First-principles data

At the r²SCAN+rVV10 level, HgCd3Se4 in C2/m shows a magnetic moment of 0.0 μB/atom.
According to DFT (PBE), KHfS2 in R-3m has a magnetic moment of 0.0 μB/atom.